Simulation summary

At the HSE06 level, Ti3AuAl2 in P4/mmm, no. 123 shows a density of states within about 0.2 eV of the Fermi level of 0.683 states/eV per atom. According to LDA, Fe3As in Pm-3m, no. 221 has a density of states within about 0.2 eV of the Fermi level of 1.615 states/eV per atom, a mean Fermi velocity of 1.594 10⁵ m/s, a spin polarisation near the Fermi level of -70.82 % and a largest spin moment on one atom of 1.122 μB.